Calculated properties

Calculations on initially clean Si(100)-p(2×2) with buckled dimers after adsorption of 8.5 H atoms per nm² (1.18 nm² cell) with HSE06//r2SCAN+rVV10 (remark: a rebuilt layer, which a real surface needn't reach; r2SCAN+rVV10 missed its lab check on level shifts) yield a ΔE_vac vs. the unmodified surface (referenced to the potential deep in the slab) of -0.39 eV.

Calculations on the reaction SiH2Cl* + H* → SiH2* + HCl(g) (elimination from an adsorbed fragment; the group's Cl leaves with the other site's H, and its Si atom bonds to that site) at two neighbouring top atoms (C-SiH2Cl and C-H) on otherwise H-terminated 4H-SiC(000-1) (0.98 nm² cell) with r2SCAN+rVV10 yield a length of the newly formed Si–C bond in the product of 1.95 Å.

Calculations on the reaction Mo(EtCp)* → Mo(cyclo[C(CH2CH2)CHCHCHCH])* + H* on Mo(110) with rev-vdW-DF2 (remark: this method puts whole depositions too far uphill) yield a reaction energy E_rxn, non-interacting separate adsorbates of -0.45 eV.

Calculations on NaAuGe in No. 44 (r2SCAN structure, axes a < b < c) with r2SCAN+SOC + Boltzmann transport with a constant relaxation time (remark: the same calculation in r2SCAN missed its lab check on Hall coefficients for a constant mean free path; so anisotropic that a polycrystal's value can lie far from the mean) yield an ordinary Hall coefficient R_0 at 295 K in a weak field parallel to a (negative for electron-like carriers) of 3.99 ×10⁻¹⁰ m³/C, a 295 K ordinary Hall coeff. (low field, B along b, − for electrons, + for holes) of 1.87 ×10⁻¹⁰ m³/C, a weak-field ordinary Hall constant at 295 K for a c-axis field (positive if hole-like) of 3.73 ×10⁻¹⁰ m³/C and a direction-averaged ordinary low-field Hall coefficient R_H at 295 K (negative for electrons) of 3.20 ×10⁻¹⁰ m³/C.

With r2SCAN+rVV10, we obtain for SF6 on an a-HfO2 surface with an OH density of 6.7 nm⁻² (coverage 0.84 per nm², intact) (remark: one small patch, and a learned potential made the glass) a deformation energy of the surface of 0.01 eV, an E_def(adsorbate) of 0.00 eV, an adsorbate-surface interaction energy E_int at the adsorbed geometry of -0.49 eV and a non-local van der Waals contribution to the adsorption energy of -0.36 eV.

Calculations on an extra Ag atom in amorphous Ru37Ta37N26 (relaxed from the largest voids, mean over sites) with r2SCAN (remark: not checked against measurements; a learned potential made the glass) yield an incorporation energy with respect to bulk Ag of 2.36 eV.

Calculations on a nearest-neighbor C_O–Hf_Al pair in α-Al2O3 in No. 167 (charge +1, C1 symmetry) with RPBE at r2SCAN's lattice yield a carbon–oxygen bond distance in the defect center of 1.722 Å.

With r2SCAN+rVV10, we obtain for wurtzite GaN with Zn on 6.25% of the cation sites and compensating vacancies on 2.08% of the N sites (stress-free, one quasi-random Ga45Zn3N47 cell, single domain) (remark: not checked against measurements) a piezoelectric modulus e33 of 0.82 C/m², a piezoelectric modulus e31 of -0.42 C/m², a piezoelectric modulus e15 of -0.31 C/m² and an e31,f piezoelectric coefficient of a substrate-clamped film of -0.63 C/m².

With rev-vdW-DF2, we obtain for the elementary step NH2NH* + * → NH2* + NH* on Ru(10-11) (remark: this method missed its lab check) an E_a from the adsorbed reactant of 0.52 eV.

With PBE0-D3(BJ), we obtain for the gas-phase reaction ScCp3 → ScCp2 + Cp (remark: not checked against measurements) a bond dissociation enthalpy, ΔH_298 of 288.8 kJ/mol and a ΔS_rxn at 298 K and 1 bar of 233 J/(mol K).

With DD-PBE0 on HSE06 geometries, we obtain for a vacancy of O next to a vacancy of O in α-quartz SiO2 in P3221 (charge +1, spin 1/2, about C1 symmetry, nucleus: Si with 4 O at 1.58 to 1.81 Å, part of the defect, 4.85 Å from the atom with the most spin) (remark: this charge is never the stable one; the isotropic part lacks core polarization) an isotropic ²⁹Si hyperfine parameter A_iso of 0.08 MHz and an anisotropic ²⁹Si hyperfine constant b (A∥ = a + 2b) of -0.17 MHz.

Calculations on wurtzite-structure AlN containing 16.7 at.% beryllium and 16.7 at.% titanium relative to total cations (stress-free, one quasi-random Al32Be8Ti8N48 cell) with r2SCAN+rVV10 yield an effective coordination number (ECN) of N of 3.9 and an average first-shell bond length of N of 1.878 Å.

With DD-RSH-CAM, we obtain for Cu_Sr in cubic SrTiO3 (remark: this method missed its lab check on levels) a spectral width of the emission at room temperature (e⁻ capture, initial q = +1) of 0.85 eV.

With PBE0-D3(BJ), we obtain for gaseous HfCp2(OEt)2 a shortest center-to-ligand Hf-C distance of 2.522 Å, a d_max(Hf-C), center to ligand of 2.547 Å, a central-atom-to-ligand Hf-O distance of 1.952 Å, an IAO partial charge of the central Hf atom of 1.43 e and a QTAIM atomic charge q(Hf) at the central atom of 2.43 e.

With DLPNO-CCSD(T)/CBS//B3LYP-D4 plus ωB97M-V/SMD solvation, we obtain for the aqueous reaction H2O2 + Ge(OH)3(NH2) → NH3 + Ge(OH)3(OOH) (undissociated molecules at 1 mol/L in pure water, no explicit solvent) (remark: checked against only a few measurements) a free-energy change ΔG from reactants to products at 25 °C of -1.7 kJ/mol.

With PBEsol, we obtain for yttrium- and gallium-doped Pca2_1 Hf0.5Zr0.5O2 with the two dopants on 6.25% and 6.25% of the cation sites respectively and 3.12% of the O sites vacant for charge compensation (stress-free, one quasi-random Hf14Zr14Y2Ga2O62 cell) a mean static dielectric constant at fixed strain of 24.7, a low-frequency dielectric constant along [100], the long axis, at constant strain of 20.8, a static dielectric constant along b at fixed strain of 24.6 and a static dielectric constant parallel to the polarization axis c at constant strain of 28.8.

Calculations on Al0.75Sc0.25N (wurtzite), Gd content 12.5% of cation sites (stress-free, one quasi-random Al30Sc12Gd6N48 cell) with r2SCAN+rVV10 yield a mean net Bader charge of Al of 2.49 e, a mean net Bader charge of Gd of 1.87 e, a mean net Bader charge of Sc of 1.88 e and a mean net Bader charge of N of -2.26 e.

With ωB97M-V with measured sublimation enthalpies and rev-vdW-DF2's formation energy of the solid, we obtain for the reaction 9 AlH3(N(CH3)3)(g) + Co2(CO)8(g) → Co2Al9(s) + 9 N(CH3)3(g) + 8 CO(g) + 27/2 H2(g) (remark: this method missed its lab check) an enthalpy of reaction at 298 K of -1.40 eV.

With r2SCAN on r2SCAN+rVV10 geometries, we obtain for a surface Ir atom (bonded to 9 Ir, and to O and C of the adsorbate; 0.1 Å above the adsorbate-free surface's top heavy atom) beside intact adsorbed CoCp(CO)2 on bare Ir(111) slab (coverage 0.98 per nm²) (remark: partly dissociated, with a bond stretched by over 18%; at best metastable, as a reacted form is lower) a Q_Bader of Ir (ground state) of 0.16 e and a Bader charge of Ir with the core hole (hole charge included) of 0.00 e.

Calculations on the gas-phase dissociative ionization e⁻ + AsMe2Ph → AsMe2⁺ + Ph + 2 e⁻ with PBE0-D3(BJ)//ωB97X-D3(BJ) (remark: not checked against measurements) yield a thermodynamic threshold (T = 0 K) of 10.99 eV.

Calculations on O vacancy with 2 added H atoms near the amorphous HfO2/amorphous In2O3 interface (5.4 Å into the amorphous HfO2 from interface 1) with HISS (remark: one site in one model; a nearby site is lower; a lower state of another sort isn't counted; a lower structure may be missing; the passivant doesn't stay bonded at the defect; not checked against measurements) yield an energy change on passivation, atoms exchanged with H2 molecules, Fermi level at midgap of amorphous In2O3 (negative if exothermic) of -4.05 eV.

With PBE0-D3(BJ)//ωB97X-D3(BJ), we obtain for the gas-phase dissociative ionization e⁻ + GaCpCl2 → GaCpCl + Cl⁺ + 2 e⁻ (remark: not checked against measurements) a thermodynamic threshold (T = 0 K) of 17.06 eV.

Calculations on the reaction Ti(CH3CH(CH3)O)3(CH3C(CH3)O)* → Ti(CH3CH(CH3)O)3* + CH3C(CH3)O* on Al-terminated γ-TiAl(110) with optB88-vdW//rev-vdW-DF2 (remark: the same calculation in rev-vdW-DF2 missed its lab check; the barrier may be too low, as DFT didn't follow the whole path) yield an E_a from the adsorbed reactant of 1.09 eV.

With PBE0-D3(BJ)/SMD//B3LYP-D4 with 12 explicit outer waters, we obtain for the aqueous half-reaction [Cr(OH)(H2O)5]²⁺ + H⁺ + e⁻ ⇌ [Cr(H2O)6]²⁺ (remark: the method's mean absolute error on like measurements is 0.19 V) an E°_red (vs. SHE) of -0.28 V.